Compound & Space group & System & Method & Volume [Å³/atom] \\
\hline
tetragonal GaIn3Sb4 & I-42m, #121 & +1% uniaxial strain along [110] & GGA-PBEsol & 33 \\
monoclinic Se8Sn2TiW & C2/m, #12 & -1% biaxial strain in the (001) plane & MACE-MPA-0 (machine-learned potential) & 25 \\